Computed values

1. lanthanum iridium silicide (La2Ir3Si3) in No. 119: DFT-PBE E_form -1.0 eV/atom
2. tin sulfide (SnS2) in No. 122: DFT (r2SCAN) E_form -0.4 eV/atom; vs expt.: SnS2 (berndtite, P-3m1): formation enthalpy -40 kcal/mol, or -0.578 eV/atom